Computed values

CaSc5Pt6 (Cmmm) was studied in DFT-r2SCAN, where its mean atoms-in-molecules (AIM) charge on Ca equals 1.34 e, its mean atoms-in-molecules (AIM) charge on Sc equals 1.68 e and its mean atoms-in-molecules (AIM) charge on Pt equals -1.62 e.
U<sub>2</sub>Tl<sub>3</sub>KTe<sub>6</sub> (No. 12) was studied in r2SCAN+rVV10, where its E<sub>form</sub> equals -0.8 eV per atom.
Within DFT-r2SCAN, HfCu4Ag (F-43m) is found to have a B<sub>0</sub> of 159 GPa.
C<sub>16</sub>H<sub>17</sub>N (No. 4) was studied in r2SCAN+rVV10, where its modulus of rigidity (G) equals 4.3 GPa, its elastic modulus equals 11.3 GPa, its negative ratio of transverse to axial strain equals 0.31, its mass density equals 1.20 g/cm3, its bulk modulus −V(∂P/∂V) equals 9.8 GPa and its elastic anisotropy index Aᵁ equals 2.3.